1. InGa₂P₂As (I-4m2): BEEF-vdW bulk modulus K 63 GPa
2. ordered MoS₀.₅SeTe₀.₅ (Pm): SevenNet-l3i5+D3(BJ) (machine-learned potential) bulk modulus K 54 GPa
3. NbMoPtAl₅ (Pmm2): MACE-MPA-0 (machine-learned potential) bulk modulus K 159 GPa
4. PdAl₂ (Fm-3m): PBEsol bulk modulus K 121 GPa
5. Ca₂CrSbO₆ (C2/m): PET-OMat-S (machine-learned potential) bulk modulus K 154 GPa
6. ScIn₃S₆ (R3): PBEsol bulk modulus K 82 GPa
7. SiTeS (I2₁2₁2₁): PBEsol bulk modulus K 22 GPa
8. Mg₂PbSnSe₄ (P2/m): PET-MAD-S 1.6 (machine-learned potential) bulk modulus K 55 GPa
9. ordered AlP₀.₂As₀.₈ (I-4m2): PBEsol bulk modulus K 75 GPa
10. ZrSiC₂ (P3m1): PET-OMAD-S (machine-learned potential) bulk modulus K 157 GPa
11. AgBiF₄ (P4/mmm): PBEsol bulk modulus K 80 GPa
12. ordered V₂Si₀.₅Sn₀.₅C (P-6m2): PBEsol bulk modulus K 189 GPa
13. ordered NaBeAs₀.₅P₀.₅ (C2/m): PET-MAD-S 1.6+D3(BJ) (machine-learned potential) bulk modulus K 49 GPa
14. AsSeCl (P2₁/m): LDA bulk modulus K 34 GPa
15. SrCaPt₂Mg (Imm2): PBEsol bulk modulus K 70 GPa
16. ordered Mg₀.₅Cd₀.₂₅Zn₀.₂₅Se (Pmm2): PET-MAD-S 1.6 (machine-learned potential) bulk modulus K 51 GPa
17. CoSnSi (P2₁/m): r²SCAN bulk modulus K 116 GPa
18. La₃Zn₂Ga (P4/mmm): PET-OMat-S (machine-learned potential) bulk modulus K 46 GPa
19. RhIn₂ (Fm-3m): HISS bulk modulus K 112 GPa
20. ZnAl₂SnN₄ (I-4): MACE-MPA-0 (machine-learned potential) bulk modulus K 173 GPa
21. Nb4MoAl (P4/mmm): HSE06 bulk modulus K 190 GPa
22. K₂SrMg₂S₄ (C2/m): PBEsol bulk modulus K 25 GPa
23. VMoGe₄ (C2/m): PBEsol bulk modulus K 163 GPa
24. Pd₂CuAl (I4/mmm): PET-OMat-S (machine-learned potential) bulk modulus K 158 GPa